DFT results

| compound | system | method | remark | d_min(Mo–N) [angstrom] | longest Mo–N bond [angstrom] | Mo–W bond length to the surface [angstrom] | perpendicular height above the outermost heavy atom of the adsorbate-free substrate [angstrom] |
|---|---|---|---|---|---|---|---|
| clean W(110) | Mo atom (in C12H30MoN4; bonded to 4 N, and to W of the surface) of reacted Mo(NtBu)2(NMe2)2 (split into C10H24MoN3 (on W) and C2H6N (on W)), adsorption density 0.67 nm⁻² | r²SCAN+rVV10 | other products may be lower | 1.99 | 2.59 | 2.66 | 2.3 |